DFT results

Within DFT (PBEsol), Ni2PbPtO6 [R3] is found to have a lattice constant a of 5.233 Å and a lattice constant c of 13.91 Å.

Within r2SCAN meta-GGA, Mn_Cu in tetragonal Ti₃Ru₂Cu [P4/mmm] (1 out of 4) is found to have a substitution energy of -0.22 eV.

Within HSE12s, tetragonal BaPdGeSi₂(100) surface [I4mm] (slab thickness = 8.8 Å) (remark: doubtful) is found to have a density of states within about 0.2 eV of the Fermi level of 0.320 states/eV per atom.

Within MACE-MPA-0 (machine-learned potential), cubic Sc₆Sn₂O [Fm3̄m] (remark: without LO-TO splitting) is found to have a highest zone-center phonon of 345 cm⁻¹.

orthorhombic Sr₂Bi₃ [Pnna] was studied in r2SCAN meta-GGA, where its formation energy equals -0.84 eV per atom.

Within DFT (PBEsol), Ta substituting for Zr in Zr2Ti3Ir [R-3m] (1 in 8) is found to have a density of states within about 0.4 eV of the Fermi level of 1.076 states/eV per atom.

Within r2SCAN+SOC, tetragonal RhPt₂Al₃(110) surface [P4/mmm] (slab thickness = 8.2 Å) is found to have a density of states within about 0.2 eV of the Fermi level of 0.374 states/eV per atom.

Within DFT (PBEsol), a neutral V-on-Mo antisite (site 2 of 3) in V3Mo5N8 [P-3m1] (32-atom cell, from the pure elements) is found to have a formation energy of -1.27 eV.

Within BEEF-vdW, Pb substituting for Mo (next to 8 Mo) in W3Mo5 [Im-3m] (1 in 20) is found to have a density of states within about 0.4 eV of the Fermi level of 0.551 states/eV per atom.

Within r2SCAN+SOC, orthorhombic iridium monoboride(100) surface [Cmcm] (slab thickness = 10.1 Å) is found to have a surface energy of 2.52 J/m².

Co6CuAg2Al6 [Fmmm] was studied in PBEsol+DMFT, where its largest lasting moment of a d shell in the paramagnet equals 0.561 μB, its largest instantaneous moment of a d shell equals 1.462 μB and its mass enhancement of the quasiparticles equals 2.042.

Within HSE06 hybrid DFT, tetragonal Ta₄NbW(110) surface [P4/mmm] (slab thickness = 4.6 Å) is found to have a work function of 4.71 eV.

Within DFT-LDA, V_Nb⁰ (next to 14 Nb) in tetragonal Nb₅In [P4/mmm] (24-atom cell, In-rich growth conditions) (remark: doubtful: it includes the strain energy of another functional's geometry) is found to have a formation energy of 4.27 eV.

monoclinic Mg₂La₃In₄(010) surface [C2/m] (slab thickness = 5.0 Å) was studied in r2SCAN+D3(BJ), where its work function equals 3.49 eV.

Within r2SCAN meta-GGA, trigonal Zr₃Ti₂NbN₆ [P3m1] is found to have a formation energy of -1.77 eV per atom.

Ag2CuAsO4 [P1] was studied in DFT (PBEsol), where its computed gap between filled and empty levels equals 0.104 eV.

tetragonal MoPt₃ [I4/mmm] was studied in rMS-RPBEl, where its density of states within about 0.4 eV of the Fermi level equals 0.776 states/eV per atom.

Within DFT-LDA, Au_Ag in tetragonal Ru₆CoAg [P4/mmm] (1 out of 4) is found to have a density of states within about 0.4 eV of the Fermi level of 1.310 states/eV per atom.

tetragonal BaAuAl₂Ge(100) surface [I4mm] (slab thickness = 11.1 Å) was studied in SOGGA (remark: doubtful: it includes the strain energy of another functional's geometry), where its surface energy equals 0.99 J/m².

Within MACE-MPA-0 (machine-learned potential), V_O⁰ (next to 5 Li and 1 Ta) in monoclinic lithium orthotantalate [C2/m] (48-atom simulation cell, with respect to the elemental phases) is found to have a formation energy of 5.36 eV.

Within AM05, Hᵢ⁰ in rhombohedral RhPd₃Te₆ [R3] (30-atom simulation cell, with respect to the elemental phases) (remark: doubtful: it includes the strain energy of another functional's geometry) is found to have a formation energy of 0.41 eV.

Within DFT (PBEsol), W_U in cubic Ba₂UMnO₆ [Fm3̄m] (1 out of 4) is found to have a net spin moment of the cell of 20 μB and a largest spin moment on one atom of 3.777 μB.

Zr4Ti7MnV4 [I4mm] was studied in MACE-MPA-0 (machine-learned potential), where its shear modulus (Hill average) equals 33.12 GPa, its Young's modulus (Hill average) equals 89.60 GPa, its highest zone-centre vibration of the computed cell equals 216.8 cm⁻¹, its Poisson's ratio (Hill average) equals 0.353, its longitudinal speed of sound in a polycrystal equals 5.019 km/s and its transverse speed of sound in a polycrystal equals 2.393 km/s.

tetragonal Mg₃VRh₄(110) surface [P4/mmm] (slab thickness = 10.8 Å) was studied in HSE06 hybrid DFT, where its work function equals 4.15 eV.